A (100)-oriented surface of RhPt8Pd2 (space group C2/m) (6.8 Å thick film) was studied in r²SCAN, where its E_vac − EF equals 5.01 eV. Within HSE06, a (001) film of TiPt4 (about 14 Å thick (on the ordered crystal's own axes)) is found to have an E_vac − EF of 4.69 eV. A (100)-oriented surface of trinickel aluminide (Ni3Al) (space group Pmmn) (6.1 Å thick film) was studied in MS-PBEl, where its E_vac − EF equals 4.88 eV. A (10-10)-oriented surface of YPd2ZnGa2 (space group P-3m1) (11.0 Å thick film) was studied in r²SCAN, where its E_vac − EF equals 4.43 eV. A (100)-oriented surface of ScZrS (space group P4/nmm) (7.2 Å thick film) was studied in HSE06, where its E_vac − EF equals 3.22 eV. A (110)-oriented surface of Fe4IrAl5 (space group P4/mmm) (4.1 Å thick film) was studied in PBEsol, where its E_vac − EF equals 4.59 eV. A (110)-oriented surface of B2 ErZn (space group Pm-3m) (5.0 Å thick film) was studied in PBEsol, where its E_vac − EF equals 3.23 eV. A (100)-oriented surface of Ca2Pd2Ag (space group Immm) (8.9 Å thick film) was studied in PBEsol, where its E_vac − EF equals 3.39 eV. Within PBEsol, a (100)-cut slab of SrPtAuSn2 (about 9 Å thick, orientation given in the ordered crystal's axes, with germanium in place of the outermost tin) is found to have an E_vac − EF of 4.01 eV. A (001)-oriented surface of RuAl12 (space group Im-3) (3.7 Å thick film) was studied in PBEsol, where its E_vac − EF equals 4.11 eV. Within LDA, a (10-10)-oriented surface of Ti3Co2Au3 (space group P-62m) (11.8 Å thick film) is found to have an E_vac − EF of 4.32 eV. A (100)-oriented surface of Mg2ScCu (space group I4/mmm) (11.1 Å thick film) was studied in vdW-DF3-opt2, where its E_vac − EF equals 3.66 eV.